Q: What does HSE06//r2SCAN+rVV10 give for initially unpassivated 4H-SiC(11-20) with 14.9 nm⁻² adsorbed F (in-plane supercell area: 1.07 nm2) (remark: a rebuilt layer, which a real surface needn't reach; r2SCAN+rVV10 missed its lab check on level shifts)?
A: The valence band edge of the top half of the slab, referenced to the vacuum level is -7.28 eV and the E_CBM − E_vac for the slab's top half is -6.04 eV.